First-principles data

According to DFT-r2SCAN, ZnO (space group P63mc) (wurtzite structure, in compression along [10-10], other stresses relaxed) has a transverse strain (along [-12-10], at 0.8% compressive strain) of 0.4 %, a transverse strain (along [-12-10], at 2% compressive strain) of 1.0 %, a transverse strain (along [-12-10], at 4% compressive strain) of 2.0 %, a transverse strain (along [-12-10], at 6% compressive strain) of 3.1 %, a transverse strain (along [-12-10], at 8% compressive strain) of 4.3 % and a transverse strain (along [-12-10], at 10% compressive strain) of 5.7 %.